Computed values

## NiFeCaSi2 [I-4m2, tetragonal]
HSE06 results
wavenumber of the lowest-lying optical phonon at the Brillouin zone centre (negative if imaginary): 214.6 cm^-1

## Au3Fe2Ge [P63/mmc, hexagonal]
PBEsol results
mean atomic volume: 16.8 Å³/atom

## Ni3Ir2CoGeSi5 [Pmm2, orthorhombic]
r2SCAN results
average DOS within approximately ±0.4 eV of the Fermi level: 0.286 states/eV per atom
spin polarisation near the Fermi level: -11.89 %
maximum local spin moment: 0.673 μB

## NiPdZr4 [I422, tetragonal]
r2SCAN results
formation energy from the elements: -0.39 eV/atom

## PtCu5Al4 [P3m1], -1.2% biaxial strain in the (0001) plane
WC results
theoretical band gap: 0.00 eV

## ZnBa2TeO6 [R-3m, rhombohedral]
mBJ results
CBM effective mass: 0.48 m₀

## Ag2Au8VNb [P4/mmm, tetragonal]
PET-OMat-S (machine-learned potential) results
mean atomic volume: 17.5 Å³/atom

## Ag9Cu [Pmmm]
r2SCAN+SOC results
remark: doubtful: the k-mesh, or the interpolation on it, may be too coarse
average DOS within approximately ±0.2 eV of the Fermi level: 0.242 states/eV per atom